crystal & symmetry & case & theory & remark & minimum Ru–Ru nearest-neighbor distance [angstrom] & smallest separation between any ruthenium atom and its nearest aluminum neighbour [angstrom] & minimum Al–Al nearest-neighbor distance [angstrom] \\
\hline
Ru2Al3 & I4/mmm, tetragonal & randomly distributed Ru_Al substitutional defects, 5% of Al sites or 3.0 defects per 100 total sites, initial magnetic moments parallel & DFT (PBEsol) & relaxed without spin & 2.43 & 2.48 & 2.66 \\